Simulation summary

[ωB97M-V//ωB97X-D3(BJ)] gaseous Cd(OH), name: hydroxocadmium: Cd 5s contribution to the hole orbital after ionisation without geometry relaxation = 68 %, O 2p contribution to the hole orbital after ionisation without geometry relaxation = 19 %, vacated-MO fraction outside the free atoms' occupied AO shells (vertical ionization) = 11 %, root-mean-square (RMS) radius of the orbital from which the electron is removed in vertical ionization = 1.8 Å
[ωB97M-V//ωB97X-D3(BJ)] gaseous CdI, name: cadmium monoiodide: Cd 5s contribution to the hole orbital after ionisation without geometry relaxation = 57 %, I 5p contribution to the hole orbital after ionisation without geometry relaxation = 32 %, vacated-MO fraction outside the free atoms' occupied AO shells (vertical ionization) = 9 %, root-mean-square (RMS) radius of the orbital from which the electron is removed in vertical ionization = 2.2 Å
[ωB97M-V//ωB97X-D3(BJ)] gaseous CdH, name: cadmium monohydride: Cd 5s contribution to the hole orbital after ionisation without geometry relaxation = 50 %, H 1s contribution to the hole orbital after ionisation without geometry relaxation = 34 %, vacated-MO fraction outside the free atoms' occupied AO shells (vertical ionization) = 15 %, root-mean-square (RMS) radius of the orbital from which the electron is removed in vertical ionization = 1.9 Å